compound; symmetry; case; functional; calculated band gap [eV]; lab value
zinc-blende CdTe; F-43m; -; GW (G0W0 from PBE); 1.45; band gap = 1.5 eV (zinc blende)
tetragonal O3PbTi; -; pressure: 5 GPa; DFT-PBEsol; 1.55; -